Calculated properties

We ran DFT (r2SCAN) on RbLi2(OH)3 [P21/m] and found that its DOS effective mass m_d* of the conduction band is 0.52 mₑ, its effective DOS N_c (T = 300 K) is 9.4e+18 cm⁻³, its CB1–CB2 separation is 1.60 eV, its hole eff. mass is 6.1 mₑ, its m*_DOS,h is 6.1 mₑ and its effective valence band density of states (300 K) is 3.8e+20 cm⁻³.

When Sr7NbSi2N9 [P21/m] is calculated with DFT (r2SCAN), the DOS effective mass m_d* of the conduction band is 0.89 mₑ, the effective DOS N_c (T = 300 K) is 2.1e+19 cm⁻³, the CB1–CB2 separation is 0.25 eV, the hole eff. mass is 1.0 mₑ, the m*_DOS,h is 1.5 mₑ and the effective valence band density of states (300 K) is 4.7e+19 cm⁻³.